* SrAuP (space group P63/mmc), (11-20) surface, 8.6 Å film: mTASK IP 3.09 eV
* CuCd2InS4 (100) surface (space group I-42m), film thickness 5.6 Å: GGA-PBEsol IP 4.99 eV
* BaAgBiTe3 (010) surface (space group P21/m), film thickness 9.0 Å: HSE IP 5.08 eV
* Sr2Ca2Bi2S (100) surface (space group I4/mmm), film thickness 12.9 Å: r²SCAN IP 3.12 eV
* MgAs2, (001)-oriented film, around 8 angstroms thick, outermost arsenic swapped out for bismuth: r2SCAN-L IP 4.28 eV
* SrAlSiH, (11-20)-oriented film, around 8 angstroms thick, outermost hydrogen swapped out for bromine: HISS IP 4.77 eV
* Sc2Te3 (0001) surface (space group R-3c), film thickness 9.9 Å: HSE IP 6.00 eV
* ZrS2Br2, 2D form: r²SCAN IP 6.44 eV
* Na2InGaSe4 (100) surface (space group I-4), film thickness 13.4 Å: BEEF-vdW IP 5.73 eV
* K2PdS2 (space group Immm), (100) surface, 7.2 Å film: HISS IP 3.22 eV
* VNICl3, S_Cl (site 3 of 3) in a sheet, 8.33% S substitution: GGA-PBEsol (remark: doubtful) IP 6.35 eV
* PbSnPo2 (10-10) surface (space group R-3m), film thickness 8.0 Å: HSE IP 4.80 eV
* HgZn3S3Te (11-20) surface (space group P3m1), film thickness 10.0 Å: r²SCAN IP 5.48 eV
* LiAlSi2O6 (space group C2/c), (001) surface, 4.9 Å film: HISS IP 8.05 eV
* SrCaNF (11-20) surface (space group R3m), film thickness 9.0 Å: r²SCAN IP 2.61 eV
* SrCoRuGe2 (100) surface (space group I-4m2), film thickness 8.2 Å: HSE IP 4.19 eV
* BaMgS2 (100) surface (space group Pnma), film thickness 3.6 Å: r2SCAN+SOC IP 4.88 eV
* Pb2HgO2Cl2 (110) surface (space group C2/m), film thickness 7.3 Å: r²SCAN IP 7.00 eV
* Ga4AlPSb4 (11-20) surface (space group R3m), film thickness 8.5 Å: HSE IP 5.12 eV
* SnZnSSe (space group P3m1), sheet, 1 layer: HSE (remark: doubtful) IP 6.05 eV
* BiIn2GaS6 (010) surface (space group P21/m), film thickness 7.6 Å: r2SCAN+D4 IP 6.56 eV
* ZnO (100) surface (space group Pnma), film thickness 8.5 Å: LDA IP 6.11 eV; vs lab value: ZnO (P63mc): ionisation energy = 7.92 eV
* YAgSe2 (11-20) surface (space group P-3m1), film thickness 16.1 Å: LDA IP 5.48 eV
* Cs2Ge3Te5 (space group C2/m), (010) surface, 4.3 Å film: LDA IP 4.51 eV